Calculated properties

compound	system	theory	remark	result
aqueous cleavage of the Si-O bond of SiF2-O in the ring SiF2O(SiH2O)3 (a cluster model of SiO2) by water	model with 3 extra explicit waters, reacting associatively in pure water	PBE0-D3(BJ)/SMD//B3LYP-D4	this method missed its lab check	Gibbs free energy of the product complex relative to the separated reactants at 25 °C 20.1 kJ/mol
Co(CH2CHCH2)(CO)* → Co(CO)* + CH2CHCH2* on Co/Si-terminated CoSi(100) with 12.8 Si/nm² preadsorbed	1.17 nm² surface supercell	r2SCAN+rVV10//rev-vdW-DF2	this method puts whole depositions too far uphill; the surface itself rearranges; the slab's lower magnetic state isn't used	energy change of the surface reaction, each species adsorbed on its own -0.85 eV